First-principles data

1. α-diniobium carbide [No. 62]: r2SCAN cell parameter a 10.97 Å, b lattice parameter 3.095 Å, cell length c 4.977 Å
2. In9Rh2 [No. 14], (001) surface, 14.5 Å thick: HSE06 (remark: doubtful: it includes the strain energy of another functional's geometry) surface energy per unit area 0.8 J/m2